Formula  Case  Method  Remark  Nuclear quadrupole coupling constant C_Q of ⁷¹Ga [MHz]
amorphous InGaZnO4 (cooled at 3 K/ps)  Ga atom (bonded to 4 O; to 5 O without the defect; 2.27 Å from the defect) at an O vacancy holding one H (charge -1; as H on metal; the missing O was bonded to 2 Ga and 2 Zn; nearest metals Zn at 1.3 Å, Zn at 1.6 Å, Ga at 2.3 Å, In at 2.8 Å and Ga at 3.2 Å)  HSE06 on r2SCAN geometries  such values missed their lab check; a learned potential made the glass; it may ionize in a larger cell; metals trap two of the electrons, and in HSE06 such forms are almost never as stable as charge +1  20.3